At the PBE0-D3(BJ)//ωB97X-D3(BJ) level, SiClI$_2$⁻ formation by electron attachment to gas-phase SiClBrI$_2$ with loss of a neutral bromine atom (remark: not checked against measurements) shows a thermochemical threshold energy at 0 K of 0.56 eV. At the transition-state theory with Eckart tunneling on ωB97M-V//ωB97X-D3(BJ) level, the gas-phase formation of Ni(CH$_2$CHCH$_2$)(C$_2$H$_5$) and Zn(CH$_2$CHCH$_2$)(C$_2$H$_5$) from Ni(CH$_2$CHCH$_2$)$_2$ and Zn(C$_2$H$_5$)$_2$ via ligand exchange (remark: not checked against measurements) shows a log10 of the rate constant in cm³ molecule⁻¹ s⁻¹ (100 °C, high-pressure limit) of -21.0, a log10 of the rate constant in cm³ molecule⁻¹ s⁻¹ (200 °C, high-pressure limit) of -18.4, a log10 of the rate constant in cm³ molecule⁻¹ s⁻¹ (300 °C, high-pressure limit) of -17.4 and a log10 of the rate constant in cm³ molecule⁻¹ s⁻¹ (400 °C, high-pressure limit) of -17.1. At the HSE06 level, the (Vac$_{Si}$–H$_{i}$) defect complex in zirconium orthosilicate (ZrSiO$_4$) (I4$_1$/amd, no. 141) (global-minimum configuration found for each charge state) (remark: not checked against measurements) shows a lowest principal value of the elastic dipole (positive if it expands the crystal) (charge -3, Fermi level at the valence band top) of 11.3 eV, a middle principal value of the elastic dipole (positive if it expands the crystal) (charge -3, Fermi level at the valence band top) of 12.7 eV and a highest principal value of the elastic dipole (positive if it expands the crystal) (charge -3, Fermi level at the valence band top) of 21.1 eV. At the HSE06 on r2SCAN geometries level, an O atom (bonded to 3 In and 1 Ga; 3.37 Å from the defect) at interstitial H (charge -1; as a hydroxyl; nearest metals In at 2.5 Å, In at 2.5 Å, In at 2.8 Å, In at 3.0 Å and In at 3.1 Å) in a-InGaO (In:Ga = 3:1) (remark: such values missed their lab check; a learned potential made the glass; it may ionize in a larger cell; metals trap two of the electrons, and in HSE06 such forms are almost never as stable as charge +1; includes a lasting rearrangement of the glass) shows a quadrupole coupling C_Q of ¹⁷O of -4.02 MHz. According to HSE06 (partly with r2SCAN force constants) + T-matrix and Boltzmann transport, a Co$_{C}$ center in 4H-silicon carbide (4H structure, cobalt relaxes away from the quasi-cubic carbon site to resemble an interstitial next to a vacancy, net charge -1, ignoring scattering by free carriers, mean over all directions) (remark: the same calculation in r2SCAN missed its lab check on dopants that give free carriers; the defect's scattering is probably a little low; from a small supercell, whose images affect the defect strongly) has a threshold defect concentration (lowering the lattice thermal conductivity at 300 K by 10%) of 1.7e+18 cm⁻³ and a threshold defect concentration (lowering the lattice thermal conductivity at 300 K by 50%) of 3.1e+19 cm⁻³. At the LDA level, zinc blende Al$_{0.67}$Sc$_{0.33}$N doped with 12.5% Gd on the cation sites (unstressed, disorder represented by a single Al$_{26}$Sc$_{16}$Gd$_6$N$_{48}$ quasirandom cell) (remark: not checked against measurements) shows a lattice constant a of 4.603 Å. At the RPBE//r2SCAN+rVV10 level, the ligand transfer F* + Si(CH3)4 → CH3* + SiF(CH3)3, which hands CH3 to a top Zr atom (originally bonded to 5 F and 3 O) on F-terminated m-ZrO$_2$($\bar{1}$11) (18.0 F nm⁻²) (1.33 nm² slab cell) (remark: not checked against measurements; other bonds change too; the starting site has a lower form; the surface is metastable, as it has a lower form) shows a reaction energy (from the separated reactants to the adsorbed products, before desorption) of 1.95 eV. According to PBE0-D3(BJ)//ωB97X-D3(BJ), the gas-phase dissociative electron attachment e⁻ + Ir(EtCp)(cod) → Ir(EtCp)⁻ + cod (cod: 1,5-cyclooctadiene) (remark: not checked against measurements) has a thermochemical threshold energy at 0 K of 4.28 eV. According to scalar-relativistic MP2, the isolated neutral N–Se diatomic system (lowest electronic state found, relative to the separated-atom limit) (remark: not checked against measurements) has an interaction energy (0.4 Å apart) of 955.3 eV, an interaction energy (0.45 Å apart) of 683.2 eV, an interaction energy (0.5 Å apart) of 500.8 eV, an interaction energy (0.7 Å apart) of 174.1 eV, an interaction energy (0.8 Å apart) of 106.2 eV and an interaction energy (0.9 Å apart) of 62.03 eV. According to harmonic transition-state theory on r2SCAN+rVV10//rev-vdW-DF2, the reaction cyclo[C(CH2CH3)CH2CH2CH2CH]* → cyclo[C(CH2CH3)CH2CH2CHCH]* + H* on Ni(111) (remark: the same calculation in rev-vdW-DF2 missed its lab check on barriers) has a log10 of the forward rate constant in s⁻¹ (200 °C) of 9.9, a log10 of the forward rate constant in s⁻¹ (300 °C) of 10.5, a log10 of the forward rate constant in s⁻¹ (400 °C) of 10.9, a log10 of the backward rate constant in s⁻¹ (300 °C, per site at unit coverages) of 7.7 and a log10 of the reaction probability per collision from the gas (300 °C) of 0.0. At the r²SCAN level, zinc-doped GaAs (F-43m) with a dopant concentration of 8.1×10²⁰ atoms/cm³ (3.7% of the gallium replaced) (periodic neutral impurities, r2SCAN lattice of the undoped host, spin-orbit coupling neglected) (remark: not checked against measurements) shows an energy of the conduction valley at L relative to the band edge (undoped host) of 0.410 eV and a change on doping in the energy of the conduction valley at L relative to the band edge of 0.003 eV. According to r2SCAN + transition-state theory with r2SCAN vibrations, palladium silicide (Pd$_2$Si) (P$\bar{6}$2m, no. 189) (0.2 at% Pd above stoichiometry) (remark: this method missed its lab check on diffusion in compounds; a lower path may exist; may not be converged with the cell's size; the crystal distorts easily, so it may depend on the cell) has a Arrhenius activation energy at 300 °C of the net-transport (not tracer) diffusivity of whole formula units (in the basal plane) of 2.20 eV and an activation volume of the net-transport (not tracer) diffusivity of whole formula units (in the basal plane) of 0.80 atomic volumes. At the PBEsol at r2SCAN's lattice level, the (F$_{i}$–H$_{i}$) defect complex in wurtzite gallium(III) nitride (q = 0, point group Cs) shows a bond length H-N (at the defect) of 1.022 Å, a distance H···F (to the nearest acceptor that the defect's H faces) of 1.896 Å and a bond length F-H (at the defect) of 1.896 Å. According to PBEsol, the band of the rock of CH3 bonded to Si (mixed with the antisymmetric Si-C stretch of CH3 bonded to Si; the 2nd highest in wavenumber of 3 such; 2 modes per cell) at the reacting site after the step SiMe3(NMe2) → SiMe3* + NMe2* on bare p(2x2) Si(100) slab with buckled Si–Si dimers (1.2 nm² per periodic cell) (remark: the product may have lower forms) has a harmonic wavenumber (intensity-weighted mean) of 719 cm-1. According to HSE06 on r2SCAN geometries, an H atom (neighbours Zn at 1.58 Å (which has 3 O), Zn at 1.74 Å (4 O); nearest O at 2.48 and 2.63 Å) at interstitial H (charge -1; as H on metal; nearest metals Zn at 1.6 Å, Zn at 1.7 Å, Zn at 3.0 Å, Ga at 3.1 Å and Zn at 3.2 Å) in amorphous InGaZnO$_4$ (remark: such values missed their lab check, which had only other elements; a learned potential made the glass; usually not the lowest form at this charge) has a quadrupole coupling C_Q of ²H of 0.080 MHz and a field-gradient asymmetry η of 0.27. At the ωB97M-V//r2SCAN+rVV10 level, the reaction O-H* + Hf(MeCp)2Me(OMe) → O-Hf(MeCp)2(OMe)* + CH4 (Hf(MeCp)2Me(OMe) = methoxo(methyl)bis(methylcyclopentadienyl)hafnium) on amorphous SiO2 with 4.1 OH per nm² (1.45 nm² cell) (remark: r2SCAN+rVV10 missed its lab check on barriers; a lower path may exist; one patch of a glass that a learned potential made; the reference surface relaxed to a lower form; the slab has a lower form) shows an activation barrier (from the adsorbed state) of 1.00 eV and a transition-state energy (relative to the separated reactants) of -0.61 eV. According to HSE06-D3(BJ)//r2SCAN+rVV10, the reaction AsH3(g) + H* → AsH2* + H2(g) (exchange with a surface group; the molecule's H atom bonds to the surface group's H atom, and the rest of the molecule stays on the surface) at a surface P atom on H-covered GaP(001)-2×2 (one H on each dimer, 1.18 nm² cell) (remark: not checked against measurements) has an adsorption energy before reaction (negative if bound) of -0.41 eV, a reaction energy (from the separated reactants to the separated products) of 0.35 eV, a reaction energy (from the separated reactants to the adsorbed products, before desorption) of 0.27 eV and a desorption energy of the gaseous product of 0.08 eV. At the optB88-vdW//rev-vdW-DF2 level, the surface reaction WCl$_6$(ads) + Al(ads) → WCl$_5$(ads) + AlCl(ads) on W(110) (remark: this method puts whole depositions too far uphill) shows a reaction energy (each species adsorbed separately) of -3.65 eV. According to PBEsol ΔSCF on r2SCAN+rVV10 geometries, a Cl atom (bonded to Ti, and to Hf of the surface; one of 3 alike) of intact adsorbed TiCl4 on pristine monoclinic HfO$_2$($\bar{1}$11) (adsorbed at a surface density of 0.76 × 10¹⁴ per cm²) (remark: not checked against measurements) has a core-level Cl 2p3/2 binding-energy shift (relative to Cl bonded to Ti in gaseous TiCl4) of -1.78 eV. At the transition-state theory on ωB97M-V//r2SCAN+rVV10 level, the reaction N-H* + Hf(NMe2)4 → N-Hf(NMe2)3* + HNMe2 (Hf(NMe2)4 = tetrakis(dimethylamido)hafnium) at a full inhibitor layer of CF3COOH (bound by CF3COOH + NH2* → C2O2F3* + NH3; 3.4 per nm²), less one molecule per cell, on amorphous Si$_3$N$_4$ with 4.3×10¹⁴ cm⁻² NH$_2$ and 4.3×10¹⁴ cm⁻² NH (1.16 nm² periodic slab, gas held at 10 Pa) (remark: not checked against measurements; its edge-sharing tetrahedra may be unusually reactive; one patch of a glass that a learned potential made; the slab has a lower form; with estimated vibrations) shows a log10 of the net rate per site in s⁻¹, ignoring competing reactions (150 °C) of -4.5, a log10 of the net rate per site in s⁻¹, ignoring competing reactions (250 °C) of -4.8 and a log10 of the net rate per site in s⁻¹, ignoring competing reactions (350 °C) of -4.9. According to r²SCAN, Si3Ge (P-4m2) with Bi on 2.08% of the Ge sites (2.5×10²⁰ cm⁻³) (ordered alloy, periodic array of neutral dopants, at the undoped r2SCAN lattice) (remark: the same calculation in HSE06 missed its lab check) has a change from spin-orbit coupling in the optical effective mass (undoped host with as many electrons in rigid bands) of 0.0 %. At the r²SCAN level, the interstitially O-doped asymmetric Σ75 52.2° (3 $\bar{4}$ 0)/(2 $\bar{1}$1 10) GB of CsCl-type NiAl (site ranked 2 of 141 by stability with a machine-learned interatomic potential (1 = most stable), 0.81 solute atoms/nm²) (remark: not checked against measurements; may depend on the cell's size) shows a segregation energy from its most stable site in bulk NiAl (negative if bound) of -1.94 eV. According to ωB97M-V//r2SCAN+rVV10, HCOOH* on hexagonal La$_2$O$_3$(0001) hydroxylated to 10.0 OH per nm² (coverage 0.83 per nm², reacted: split into CHO2 (on La) and H (on O), 1 O-H bond opened) (remark: not checked against measurements; one of several forms of this termination; the surface is metastable, as it has a lower form; other products may be lower) has a reactive adsorption energy from the gas (negative if exothermic) of -1.85 eV. According to RPBE//PBE0-D3(BJ), the gas-phase reaction SiBr2I2 → SiBr2I + I has a reaction enthalpy at 298 K of 231.6 kJ/mol.